Computed values

Q: What does scalar-relativistic PBE0 give for the isolated neutral Kr–Sr diatomic system (lowest electronic state found, head-on collision, by centre-of-mass energy) (remark: not checked against measurements)?
A: The minimum interatomic separation R_min in a collision at 1000 eV is 0.629 Å and the minimum interatomic separation R_min in a collision at 3000 eV is 0.4466 Å.

Task: estimate the ωB97M-V//ωB97X-D3(BJ) result for the gas-phase ion-pair formation e⁻ + RuCpCl(CO) → RuCp(CO)⁺ + Cl⁻ + e⁻ (remark: not checked against measurements).
Answer: 0 K thermochemical limit for the reaction 6.85 eV